Calculated properties

When LuSc4N5 in I4/m, #87 is calculated with GGA-PBEsol, the lowest optical phonon at the zone centre (negative if imaginary) is 191.9 cm⁻¹. We ran MEAM (force field) on Fe3CoNi2 in P4/mmm, #123 and found that its shear modulus (Hill average) is 66.01 GPa, its Young's modulus (Hill average) is 177.5 GPa, its elastic constant C11 is 335.7 GPa, its elastic constant C12 is 82.28 GPa, its elastic constant C13 is 150.0 GPa and its elastic constant C33 is 276.3 GPa. As measured, unstrained SiC (6H, P63mc) has a hole mass of 1 m_e (single overall value). We ran GFN1-xTB (tight binding) on 6H-SiC (-2% biaxial strain parallel to (0001)) and found that its hole mass (harmonic mean over directions) is 1.029 m_e, its energy relative to the unstrained cell is 14.38 meV/atom and its mean in-plane stress, positive in tension is -10.52 GPa. When MgCdSe2 in R3m is calculated with SevenNet-0+D3(BJ) (machine-learned potential), the shear modulus (Hill average) is 15.20 GPa, the Young's modulus (Hill average) is 41.32 GPa, the elastic constant C11 is 76.26 GPa, the elastic constant C12 is 39.81 GPa, the elastic constant C13 is 34.52 GPa and the elastic constant C33 is 70.24 GPa. We ran GGA-PBE on BaSnSTe in Pmm2, #25 and found that its theoretical band gap is 0.00 eV. As measured, Mg (P63/mmc) has a bulk modulus of 34 GPa (polycrystal, 298 K, approximate). We ran PET-OMat-S (machine-learned potential) on hcp Mg in P6_3/mmc, #194 (initially HCP) and found that its bulk modulus is 31 GPa. We ran rev-vdW-DF2 on Pt3NiAl4 in R3 and found that its density of states within about 0.2 eV of the Fermi level is 0.187 states/eV per atom. We ran PET-OMat-S (machine-learned potential) on CoCu in Pmm2, #25 (-0.75% biaxial strain parallel to (001)) and found that its volume is 11.2 Å³ per atom.